C6H8AgBF4N4 (P-1) by HSE06 → theoretical smallest valence-to-conduction band separation at the same k-point 4.87 eV, bandgap calculated with spin–orbit coupling (SOC) 4.76 eV
SrCu4As2 (R-3m) by r²SCAN (remark: elastically unstable) → density 6.93 g/cc
tetragonal K₂AuPuO₆ (I4/mmm) by r2SCAN+U → average Bader charge of K 0.88 e, average Bader charge of Au 1.29 e, average Bader charge of Pu 2.76 e, average Bader charge of O -0.97 e
tetragonal Mo₂CrSi (P4₂/mmc) by r²SCAN (remark: With all its spins parallel, the crystal lies 177 meV per spin above this order in r2SCAN, which is far less than in the model. So its spins don't follow the model, and none of these values can be relied on) → mean-field ordering temperature 1800 K, T_CW -1500 K, magnon bandwidth W 565 meV, maximum spin wave speed c_max 190 km s⁻¹
hexagonal La₃RhSn₃Ge₂ (P6̄2m) by r²SCAN → DOS at the Fermi level 0.74 per eV per atom
monoclinic K₂Nb₃O₅Cl₇ (C2/c) by r²SCAN → average electron effective mass 13.00 m0
monoclinic ordered Sc₀.₁₂₅Ga₀.₈₇₅N (Cm) by r²SCAN → average Bader volume of Sc 9.4 Å3, average Bader volume of Ga 9.4 Å3, average Bader volume of N 14.0 Å3
orthorhombic TlCeHgSe₃ (Cmcm) by r2SCAN+rVV10 → cell volume per atom 28.9 A^3/atom